DFT results

When the gas-phase ion-pair formation e⁻ + In(dmae) → In⁺ + dmae⁻ + e⁻ (dmae: 2-dimethylaminoethoxo) is calculated with B2GP-PLYP-D3(BJ)//ωB97X-D3(BJ) (remark: not checked against measurements), the thermochemical threshold energy at 0 K is 7.93 eV.
When ferroelectric orthorhombic (Pca2_1) HfO2 with 1.56% uncompensated oxygen vacancies (per O site) ((111) film at +2% biaxial strain, Hf32O63 cell, single domain, axis 1 the long one and 3 along the polarization as counted from fluorite) is calculated with PBEsol (remark: not checked against measurements), the piezoelectric constant e33 is -1.45 C/m², the piezoelectric constant e31 is -2.21 C/m², the piezoelectric constant e32 is -1.57 C/m², the piezoelectric constant e15 is -0.39 C/m² and the piezoelectric constant e24 is 0.68 C/m².
We ran ωB97M-V//ωB97X-D3(BJ) on the gas-phase dissociation GaMe2(NSi2H6)⁺ → GaMe2⁺ + NSi2H6 (remark: not checked against measurements) and found that its dissociation energy at 0 K is 1.62 eV.
When the aqueous oxidation of the Ga-As bond of Ga(OH)2(H2O)-AsH2 (a cluster model of GaAs) by H2O2 (no further explicit waters, etchant at 1 mol/L, multistep oxidation) is calculated with ωB97M-V/SMD//B3LYP-D4 (remark: this method missed its lab check; probably too high, as this functional overestimates saddles with a long O-O bond; includes the metal's uptake of water; the metal may hold too few waters), the electronic energy of the second transition state relative to the separated reactants (Ga-O forms, As-O forms, Ga-As breaks, O-O breaks and 2 H transfers) is 75.8 kJ/mol.
When a P(Al) center in AlN (charge -2, P relaxed off the site, no free-carrier scattering, 1e20 defects/cm³) is calculated with r2SCAN + T-matrix and Boltzmann transport (remark: this method missed its lab check on dopants that give free carriers; the defect's scattering is probably a little low), the lattice thermal conductivity at 300 K (perpendicular to c) is 94.4 W/(m K) and the lattice thermal conductivity at 300 K (along c) is 102 W/(m K).
We ran r2SCAN+rVV10 on r2SCAN geometries on an extra Ru atom in organosilicate glass (SiCOH) with one methyl group to three Si (charge 0, mean over cells' lowest sites) (remark: not checked against measurements; the glass is a bond-switching model) and found that its solution energy (against bulk Ru) is 4.30 eV and its solution energy (against a free Ru atom) is -2.37 eV.
When rutile TiO2 with 2 Sc for Ti and 1 O vacancy in 8 formula units (lowest arrangement found, (001) film at +2% biaxial strain, space group Imm2, the ideal rutile cell's axes a ≤ b, single domain at 0 K and fixed strain) is calculated with r2SCAN+rVV10 with PBEsol's Born charges and ε∞ (remark: this method missed its lab check; undoped rutile TiO2 comes out much too soft), the permittivity between fields of ±1 MV/cm (normal to the film) is 38.0, the polarization induced by 1 MV/cm (normal to the film) is 3.28 μC/cm² and the energy density stored at 1 MV/cm (normal to the film) is 1.64 J/cm³.
We ran r2SCAN+rVV10 on cation-deficient rocksalt Zn0.67Mg0.33O with 12.5% Ga and 6.25% compensating vacancies on the cation sublattice (stress-free, one quasi-random Zn23Mg16Ga6O48 cell) and found that its effective coordination number of Zn is 5.7, its mean bond length of Zn is 2.107 Å, its effective coordination number of Mg is 5.9, its mean bond length of Mg is 2.095 Å, its effective coordination number of Ga is 5.4 and its mean bond length of Ga is 1.983 Å.